* cadmium scandium selenide (CdSc2Se4) [Fd-3m, No. 227]: DFT-HSE06 calculated minimum direct band gap 1.37 eV, bandgap calculated with spin–orbit coupling (SOC) 1.22 eV
* intermetallic ScHfFe4(311) surface [F-43m, No. 216]: DFT-r2SCAN specific surface energy 2.33 J m⁻²
* actinium oxide (AcO) [P-3m1, No. 164], (01-12) surface: r²SCAN+rVV10 work function 2.57 eV
* Er3Co2Ge3 [Cmcm]: DFT-r2SCAN formation energy -0.75 eV per atom
* Hf3Zr3Mo4N6S8Br6 [P3, No. 143]: DFT-r2SCAN density 5.62 g/cm³, E_coh per atom 5.50 eV per atom
* silver tantalum tungsten sulfide (AgTaW3S8) [P63/mmc, No. 194], (0001) surface: DFT-r2SCAN specific surface energy 0.24 J m⁻²
* NiHfS2 [P3m1]: HSE06 with spin-orbit coupling calculated energy gap 0.66 eV
* Hf2N2Te(105) surface [I4/mmm, No. 139]: DFT-PBEsol work function 4.69 eV
* lithium copper arsenide (Li2CuAs) [P63/mmc, No. 194], (0001) surface, sites: 1: RPA, on RPBE's structures hydrogen adsorption energy in the random phase approximation 0.24 eV
* bismuth hafnium nitride (Bi2Hf4N3) [R-3m, No. 166]: DFT-r2SCAN formation energy -1.27 eV per atom
* intermetallic Zr2Co3Al(11-21) surface [P63/mmc, No. 194]: DFT-r2SCAN specific surface energy 2.27 J m⁻²
* foordite (tin niobate): DFT-r2SCAN formation energy -2.59 eV per atom
* Cu3Ge2Nb2O12(100) surface [C2/m, No. 12]: r²SCAN+U specific surface energy 1.51 J m⁻²
* Ga3Al2O6(AsO4) [C2/m, No. 12]: G0W0 with spin-orbit coupling calculated energy gap 6.13 eV
* spinel CdSc2S4(100) surface: r²SCAN+rVV10 (remark: may be polar) specific surface energy 0.93 J m⁻²
* cobalt nickel telluride (Co12Ni9Te4) [P4mm, No. 99]: DFT-r2SCAN shear modulus μ 59 GPa, elastic modulus 150 GPa
* barium tungsten oxide (Ba2WO5) [Pnma, No. 62]: DFT-r2SCAN K_0 90 GPa
* ReN [Pm-3m], (100) surface, slab: large: learned potential, on a structure that it relaxed and DFT didn't E_ads(H) from an ML potential on its own relaxed geometry without DFT relaxation -0.53 eV, E_ads(N) from an ML potential on its own relaxed geometry without DFT relaxation -0.20 eV, hydrogen adsorption energy minus nitrogen adsorption energy from a machine-learning force field (MLFF), on an MLFF-optimised structure not optimised by DFT -0.33 eV
* yttrium oxycarbonate (Y2O2(CO3)) [C2/c, No. 15]: DFT-HSE06 calculated energy gap 6.17 eV
* BaTi15C12O6 [C2/m, No. 12]: DFT-r2SCAN density 4.58 g/cm³, decomposition energy ΔE_d (compound minus competing phases) 166 meV atom⁻¹, E_coh per atom 6.84 eV per atom, electronic DOS g(E_F) 0.20 per eV per atom
* indium aluminum oxide (In3AlO6) [R3, No. 146]: DFT-HSE06 formation energy -1.95 eV per atom
* magnesium gallium telluride (Mg29Ga2Te32) [P-42m, No. 111], (001) surface: r²SCAN+rVV10 specific surface energy 0.71 J m⁻²
* manganese iron silicide (Mn2Fe7Si3) [P3m1, No. 156]: DFT-r2SCAN (remark: the magnetic order is undecided) maximum local magnetic moment 2.88 μ_B, net magnetization 1.15 T, unsigned degree of spin polarisation at E_F 26 %, energy by which FM order is favored over the best competing order -26 meV per magnetic atom
* intermetallic Fe5Pd [Cmmm, No. 65]: DFT-r2SCAN density 8.52 g/cm³, decomposition energy ΔE_d (compound minus competing phases) 29 meV atom⁻¹, E_coh per atom 4.59 eV per atom, electronic DOS g(E_F) 0.58 per eV per atom